Calculated properties

initially bare Cu(110), then modified (added S: 5.6 per nm²), recoil ejection of S from the surface, kick along the outward normal to the S atom, which has 5 S-Cu bonds to the surface and is outermost, 0.72 nm² cell at 0 K, one trajectory after a recoil of 5.351 eV | r2SCAN molecular dynamics | maximum restoring force on the S atom 3.09 eV/Å | outward normal displacement of S at peak force 1.05 Å | angle between the flight direction and the surface normal as the S comes clear 0 degrees | lateral KE of the ejected S as it comes clear 0.00 eV | E$_{kin}$ of the slab at the instant the ejected S clears the surface 0.22 eV | max atomic displacement (slab atoms, at the time of S escape) 0.31 Å